At the TASK level, silicon(IV) bromide (I4̄3m, no. 217) shows a direction-averaged hole mass m_h (harmonic mean) of 2.361 m_0.